Computed values

Calculations on the reactant adduct in the vapor-phase protolysis step Ta(NH2)3Cl2 + NH3 → Ta(NH2)4Cl + HCl (singlet state) with ωB97X-D3(BJ) yield a molar entropy at 298 K and 1 bar referenced to the isolated reactants of -139.6 J/(mol K) and a Hirshfeld charge of the first reactant fragment of -0.25 e. With ωB97X-D3(BJ), we obtain for the reactant complex of the gas-phase ligand exchange MoHCp(CO)3 + Zn(C2H5)2 → Mo(C2H5)Cp(CO)3 + ZnH(C2H5) (singlet state) a molar entropy at 298 K and 1 bar referenced to the isolated reactants of -181.5 J/(mol K) and a Hirshfeld charge of the first reactant fragment of 0.08 e. Calculations on the reactant complex of the gas-phase oxidative addition NbCp(CO)3 + SiH2Cl2 → NbH(SiHCl2)Cp(CO)3 (singlet state) with ωB97X-D3(BJ) yield a molar entropy at 298 K and 1 bar referenced to the isolated reactants of -169.3 J/(mol K), a Nb···Cl separation in the additional bonding contact between the reactants of 2.70 Å, a Nb-Cl Mayer bond order (extra bond between the reactants) of 0.34 and a Hirshfeld charge of the first reactant fragment of -0.19 e. With ωB97X-D3(BJ), we obtain for the association complex formed by WO(CH3)F3 and Al(CH3)3 in the gas phase before they exchange ligands to yield WO(CH3)2F2 and Al(CH3)2F (singlet state) a molar entropy at 298 K and 1 bar referenced to the isolated reactants of -177.4 J/(mol K), an O···Al separation in the additional bonding contact between the reactants of 2.06 Å, an O-Al Mayer bond order (extra bond between the reactants) of 0.35 and a Hirshfeld charge of the first reactant fragment of 0.20 e. Calculations on the reactant complex of the gas-phase ligand exchange InF3 + Si(CH3)3(N(CH3)2) → In(N(CH3)2)F2 + SiF(CH3)3 (singlet) with ωB97X-D3(BJ) yield a molar entropy at 298 K and 1 bar referenced to the isolated reactants of -182.6 J/(mol K) and a Hirshfeld charge of the first reactant fragment of -0.37 e. With ωB97X-D3(BJ), we obtain for the reactant complex of the gas-phase ligand exchange HfF4 + SiCl(CH3)3 → HfClF3 + SiF(CH3)3 (singlet) a molar entropy at 298 K and 1 bar referenced to the isolated reactants of -142.8 J/(mol K) and a Hirshfeld charge of the first reactant fragment of -0.24 e. With ωB97X-D3(BJ), we obtain for an intermediate of the gas-phase ligand exchange NbI5 + TiCl4 → NbClI4 + TiCl3I (singlet, with both the old and the new bonds) a molar entropy at 298 K and 1 bar referenced to the isolated reactants of -181.4 J/(mol K), an I···Ti separation in the additional bonding contact between the reactants of 2.83 Å, an I-Ti Mayer bond order (extra bond between the reactants) of 0.58 and a Hirshfeld charge of the first reactant fragment of 0.28 e. Calculations on the reactant complex of the gas-phase ligand exchange TaH2Br3 + BH3 → TaH3Br2 + BH2Br (singlet) with ωB97X-D3(BJ) yield a molar entropy at 298 K and 1 bar referenced to the isolated reactants of -150.3 J/(mol K), a Ta···B separation in the additional bonding contact between the reactants of 2.18 Å, a Ta-B Mayer bond order (extra bond between the reactants) of 0.61, a Ta···H separation in the additional bonding contact between the reactants of 2.02 Å, a Ta-H Mayer bond order (extra bond between the reactants) of 0.30 and a H···B separation in the additional bonding contact between the reactants of 1.26 Å. Calculations on the reactant complex of the gas-phase ligand exchange ScCp2Cl + Al(CH3)3 → Sc(CH3)Cp2 + Al(CH3)2Cl (singlet) with ωB97X-D3(BJ) yield a molar entropy at 298 K and 1 bar referenced to the isolated reactants of -204.5 J/(mol K), a C···Al separation in the additional bonding contact between the reactants of 2.31 Å, a C-Al Mayer bond order (extra bond between the reactants) of 0.30 and a Hirshfeld charge of the first reactant fragment of 0.07 e. Calculations on the gas-phase IrCl3 + SiH(CH3)3 ligand-exchange product complex before dissociation into IrHCl2 and SiCl(CH3)3 (multiplicity = 3) with ωB97X-D3(BJ) yield a molar entropy at 298 K and 1 bar referenced to the isolated reactants of -160.0 J/(mol K), a Hirshfeld charge of the first reactant fragment of -0.27 e and a net spin population (α − β) on the first reactant moiety of 1.99. Calculations on the reactant complex of the gas-phase protolysis AlH(CH3)2 + H2O2 → AlH(CH3)(OOH) + CH4 (singlet) with ωB97X-D3(BJ) yield a molar entropy at 298 K and 1 bar referenced to the isolated reactants of -162.7 J/(mol K) and a Hirshfeld charge of the first reactant fragment of -0.18 e. Calculations on the reactant complex of the gas-phase oxidative addition Rh(MeCp) + SiHCl3 → RhH(SiCl3)(MeCp) (multiplicity = 3) with ωB97X-D3(BJ) yield a molar entropy at 298 K and 1 bar referenced to the isolated reactants of -163.0 J/(mol K), a rhodium–chlorine interatomic distance (shorter additional reactant–reactant bond) of 2.51 Å, a Mayer bond order of the shorter additional Rh-Cl bond between the two reactants of 0.37, a length of the longer additional bond between the reactants (Rh-Cl) of 2.64 Å, a Mayer bond order of the longer additional Rh-Cl bond between the two reactants of 0.30 and a Hirshfeld charge of the first reactant fragment of 0.10 e.